amorphous SiO<sub>2</sub> with 4.1 OH/nm², band of the skeletal bend at Si bonded to C and three O (mixed with the symmetric Si-O stretch of O bonded to two Si; the higher in wavenumber of 2 such; one mode per cell) at the reacting site after the step O-H* + SiPh(OMe)3 → O-SiPh(OMe)2* + MeOH, cell covering 1.5 square nanometres by r2SCAN+rVV10 (remark: not checked against measurements; one small patch, and a learned potential made the glass; the product may have lower forms; less sure, as it couples to atoms that were held) => I<sub>IR</sub> per cell (E ⊥ surface) 15 km/mol
reaction Rh(acac)(CO)2* → Rh(acac)(CO)* + CO* on Rh(211) precovered with 1.7 acac per nm², 1.78 nm² cell, acac: acetylacetonate by rev-vdW-DF2 (remark: this method missed its lab check on clean surfaces' barriers; any barrier to entering the layer is left out) => transition-state energy relative to the gas-phase reactant -2.57 eV
hydroxylated monoclinic HfO2(-111), with 2.3 terminal OH and 2.3 bridging OH per nm², C atom (in C4H11O3Si; bonded to 3 H and C; one of 2 alike) of the adsorbed product of the step O-Si(OEt)3* + H2O → O-Si(OH)(OEt)2* + EtOH (earlier: Si(OEt)4 binds at O-H and loses OEt as EtOH), coverage 0.76 per nm² by r2SCAN on r2SCAN+rVV10 geometries (remark: the product may have lower forms) => Q<sub>Bader</sub> of C (ground state) 0.04 e, final-state Bader charge of C, including the core-hole charge -1.08 e, Bader electrons gained by the adsorbate upon core-hole creation (overestimates the charge transfer) 0.11, spread of initial-state C 1s binding-energy shifts over like sites (maximum minus minimum) 0.22 eV
zinc blende InP, substitutional Ga impurity at the P site, charge 0, spin 1, about C3v symmetry, nucleus: In with 4 P at 2.56 Å, 4.92 Å from the atom with the most spin, mean of 3 alike by r2SCAN on HSE06 geometries (remark: the ground state is unsure; the isotropic part lacks core polarization; in a test radical the isotropic part was over 25% off the all-electron value) => indium-115 isotropic HFC constant -12.9 MHz, ¹¹⁵In anisotropic HF coupling A<sub>aniso</sub> (A∥ = A<sub>iso</sub> + 2A_aniso) -0.56 MHz
surface reaction H<sub>2</sub>(a) → 2 H(a) on iridium (211) precovered with 2.2 hfac per square nanometre, 1.82 nm² cell, hfac: hexafluoroacetylacetonate by harmonic transition-state theory on optB88-vdW//rev-vdW-DF2 (remark: the same calculation in rev-vdW-DF2 missed its lab check on clean surfaces' barriers; any barrier to entering the layer is left out; the saddle is mainly another motion than the bond's breaking) => log10 of the reactive sticking coefficient at 300 °C, neglecting site blocking by the layer -0.1
alpha-Al2O3 (R-3c), interstitial Ta, net spin 1 μB at charge 0 and 2 μB at charge -1, in a metastable form at charge 0 by DD-r2SCAN (remark: one charge is never the lowest (negative U); the spin is unsure; one vibration describes it poorly; the carrier changes its orbital on the way; from an extrapolated curve; such barriers missed their lab check, and real ones can be far lower) => E<sub>b</sub>,n (classical, CC diagram, q = 0 before capture) 0.19 eV, Marcus electron-capture barrier, q = 0 0.05 eV
hexagonal GaN, Li–Zn complex (Li<sub>Ga</sub>–Zn<sub>Ga</sub>), lowest formation energy configuration for each q by hybrid DFT (HSE06) (remark: the pair may not be bound; not checked against measurements) => minimum principal component of the elastic dipole tensor, charge state -3, Fermi level at the valence band maximum (positive for expansion) 4.2 eV, elastic dipole tensor, middle principal component, q = -3, E<sub>F</sub> at VBM, positive if the defect expands the lattice 4.4 eV, highest elastic dipole principal value for the defect with charge -3, Fermi level at the top of the valence band (expansion positive) 9.5 eV
orthorhombic MgZnO<sub>2</sub> (No. 26), Au interstitial defect, ordered alloy by r2SCAN with HSE06 band edges (remark: a lower state may be missing; spin-orbit coupling matters here, and is left out; less sure for a partly filled d or f shell; an unsure finite-size correction; the host's gap may be too narrow) => charge-state transition level (2+/+) referenced to the VBM 0.48 eV, charge-state transition level (2+/+) under the CBM 3.38 eV
β-Ga2O3 (C2/m), Ti on Ga's site next to a vacancy of O, on the Ga site with 6 O neighbours at a mean 2.00 Å and the O site with 4 Ga neighbours at a mean 2.01 Å, net spin 1 μB at charge +2 and 0 μB at charge +1, in a metastable form at charge +1 by DFT (r2SCAN) (remark: one charge is never the lowest (negative U); it has rearranged away from the named sites; the pair isn't bound at some charges; one vibration describes it poorly; from an extrapolated curve; such barriers missed their lab check, and real ones can be far lower) => E<sub>b</sub>,n (classical, CC diagram, q = +2 before capture) 0.44 eV
bare (0001)-oriented Ru, loss peak (mostly the C-H stretch of CH3 bonded to N; the 2nd highest in wavenumber of 3 such) in the infrared difference spectrum (after less before, reacting groups only, field normal to the surface, 20 cm-1 line width) of the step NMe2* → NMe* + CH3* (earlier: NMe2 is adsorbed alone), cell covering 1.0 square nanometres by r2SCAN+rVV10 (remark: not checked against measurements; the product may have lower forms) => equivalent single-line IR intensity of the bleach (peak-height basis, per cell) 7.6 km/mol
bare (110)-oriented Mo, band of the in-plane vibration of H bonded to three Mo (mixed with the up-and-down vibration of H bonded to three Mo; the 2nd highest in wavenumber of 3 such; one mode per cell) at the reacting site before the step SiH2* → SiH* + H* (earlier: SiH4 dissociates at its bond to H, then the fragment gives H to the face), cell covering 1.1 square nanometres by rev-vdW-DF2 (remark: such values missed their lab check in r2SCAN+rVV10) => harmonic frequency 816 cm⁻¹